With rev-vdW-DF2, we obtain for the reaction Ru(dmbd)(CO)3* → Ru(CO)3* + dmbd* on Al-terminated RuAl(100) (dmbd: 2,3-dimethylbutadiene) (remark: DFT didn't follow the whole path) a r(Ru···C) of the scissile bond in the transition structure of 2.21 Å, a magnitude of the TS imaginary frequency with the slab atoms held fixed of 98 1/cm, a q_Bader(ads) at the TS of -1.96 e and a zero-point energy correction to the forward activation energy of -0.05 eV.
Calculations on an Y(Si) center in β-Si3N4 (q = -1, n_def = 1 × 10²⁰ cm⁻³, no scattering by free carriers) with r²SCAN + T-matrix and Boltzmann transport (remark: this method missed its lab check on dopants that give free carriers; the defect's scattering is probably a little low; this method makes the pure crystal's conductivity far too high) yield a κ_lat perpendicular to c at room temperature of 43.3 W m-1 K-1 and a κ_L ∥ c at room temperature of 76.8 W m-1 K-1.